With r2SCAN meta-GGA, we obtain for a neutral Si vacancy (site 3 of 4) in Ge2Si5C in Amm2 (32-atom cell, from the pure elements) a defect formation energy of 1.88 eV.
With HSE12, we obtain for CrMo₂C₂ in #12 a mean density of states in a window of roughly ±0.4 eV centred on E_F of 0.315 states/eV per atom, a spin polarization near E_F of -19.81 % and a maximum local spin moment of 2.474 μ_B.
Calculations on the La₂SnSe₅ (100) surface in #55 (4.0-Å-thick slab) with r²SCAN+SOC (remark: doubtful: it includes the strain energy of another functional's geometry) yield a surface formation energy of 0.45 J/m2.
With HSE06 hybrid DFT, we obtain for SnGe₃SeSTe₂ in #6 (remark: doubtful: it includes the strain energy of another functional's geometry) an E_mix (ref. SnGe₃Se₂Te₂ and SnGe₃S₂Te₂, both R3m) of 5.761 meV per atom.
Calculations on RaZnPF in #129 with LAK (remark: doubtful: it includes the strain energy of another functional's geometry) yield a ΔH_f of -2.05 eV/atom.
With TM, we obtain for Y₂GaTe in #166 a mean density of states in a window of roughly ±0.2 eV centred on E_F of 0.385 states/eV per atom and an average v_F of 5.544 10⁵ m/s.
Calculations on the Sc₂Ru₃Al (100) surface in #65 (4.3-Å-thick slab) with r²SCAN+SOC yield a work function Φ of 3.81 eV.
Calculations on MgRhNiIn in F-43m with DFT-LDA yield a mean density of states in a window of roughly ±0.2 eV centred on E_F of 0.560 states/eV per atom and an average v_F of 4.534 10⁵ m/s.
With DFT-LDA, we obtain for the Rb₂NaRhF₆ (110) surface in #225 (12.0-Å-thick slab) a conduction band minimum below the vacuum level of 3.59 eV.
Calculations on the neutral V_{F} defect in MnHfF₆ in #225 (32-atom simulation cell, with respect to the elemental phases) with DFT (PBEsol) yield a defect formation energy of 6.18 eV.
Calculations on the neutral Si_{Pt} defect (site 2 of 2) in Pt₂GeSi in #11 (32 atoms/cell) with r2SCAN meta-GGA yield a mean density of states in a window of roughly ±0.4 eV centred on E_F of 0.267 states/eV per atom.
Calculations on the Mg₂CdZnO₄ (100) surface in #121 (4.7-Å-thick slab) with vdW-DF2 yield a conduction band minimum below the vacuum level of 6.29 eV.
With DFT (PBEsol), we obtain for Sn substituting for P (next to 1 Ga and 3 In) in In4GaP2As3 in P1 (1 in 6) (remark: doubtful) a substitutional energy of 1.44 eV.
Calculations on the neutral V_{Mg} defect (site 2 of 5) in Mg₁₃Co in #12 (28 atoms/cell) with r²SCAN-L yield a mean density of states in a window of roughly ±0.4 eV centred on E_F of 0.452 states/eV per atom.
Calculations on the Sc_{Ga} defect in SC16 gallium arsenide in #205 (site fraction 1/16) with rSCAN yield a calculated occupied-unoccupied gap of 0.141 eV.
With HSE06 hybrid DFT, we obtain for the Pt₂NiSi₄ (112̄0) surface in #166 (3.8-Å-thick slab) a mean density of states in a window of roughly ±0.2 eV centred on E_F of 0.238 states/eV per atom.